Computed values

- double perovskite strontium yttrium niobate: DFT (PBE) formation enthalpy -3.10 eV per atom